Simulation summary

The band of the bend of OH bonded to Si (mixed with the Si-O stretch of OH bonded to Si; motion of the slab's own bonds; the higher in wavenumber of 2 such; one mode per cell) at the reacting site before the step O-H* + O-Hf(NEtMe)3* → (O)2Hf(NEtMe)2* + HNEtMe (earlier: Hf(NEtMe)4 binds at O-H and loses NEtMe as HNEtMe) on amorphous SiO2 with 4.1 OH per nm² (1.5 nm² cell) was studied in PBEsol (remark: not checked against measurements; one small patch, and a learned potential made the glass; rough, from few k-points), where its infrared intensity (per cell, summed over both in-plane directions) equals 3.4 km/mol. Within PBEsol, the band of the symmetric C-H stretch of CH3 bonded to Si (3 modes per cell) at the reacting site after the step Si-H* + SiMe3(NMe2) → Si-SiMe3* + HNMe2 on H–Si(110) (one Si–H bond per surface Si) (cell covering 1.3 square nanometres) (remark: not checked against measurements; the product may have lower forms) is found to have an infrared intensity (per cell, field normal to the surface) of 7.5 km/mol.